DFT results

| crystal | system | method | remark | equilibrium charge state for E<sub>F</sub> = E<sub>VBM</sub> of a-InGaZn<sub>4</sub>O<sub>7</sub> [e] | stable charge state at the CBM of amorphous InGaZn<sub>4</sub>O<sub>7</sub> [e] |
|---|---|---|---|---|---|
| missing O atom with 2 H atoms added, near the boundary of amorphous Al<sub>2</sub>O<sub>3</sub> on amorphous InGaZn<sub>4</sub>O<sub>7</sub> | 5.2 Å deep in a-Al<sub>2</sub>O<sub>3</sub>, measured from interface 1 | TASK | one site in one model; shallow levels aren't counted; the passivant doesn't stay bonded at the defect; includes a wider rearrangement of the stack | 4 | 2 |
| an O vacancy with added H near the interface of amorphous HfO2 on amorphous InGaZn4O7 | 6.7 Å into the amorphous InGaZn4O7 from interface 1 | HISS | one site in one model; shallow levels aren't counted; the passivant doesn't stay bonded at the defect; includes a wider rearrangement of the stack; its depth differs with its charge | 3 | 1 |